HSE06 ΔSCF on r2SCAN+rVV10 geometries run on OH-terminated m-HfO2(-111) (terminal OH: 2.3 nm⁻², bridging OH: 2.3 nm⁻²), C atom (in C2H6ClSi; bonded to 3 H and Si; one of 2 alike) of reacted SiMe2Cl2 (split into C2H6ClSi (on Hf and O) and Cl (on Hf)), coverage 0.76 per nm² (remark: not checked against measurements; other products may be lower) finished: core-level C 1s binding-energy shift (relative to C bonded to 3 H and Si in gaseous SiMe2Cl2) = -1.34 eV
PBEsol ΔSCF on r2SCAN+rVV10 geometries run on (101)-oriented α-cristobalite SiO2 with a single-silanol surface concentration of 4.9 × 10¹⁴ cm⁻², C atom (in C8H17CoN2; bonded to 3 H and C; C-C 1.52 Å; one of 4 alike) of the adsorbed product of the step O-H* + Co(iPr-amd)2 → O-Co(iPr-amd)* + HiPr-amd (iPr-amd = N,N'-diisopropylacetamidinato), coverage 0.61 per nm² (remark: not checked against measurements; the product may have lower forms) finished: ΔBE(C 1s) vs. gas-phase CH4 (reference C bonded to 4 H) = -0.74 eV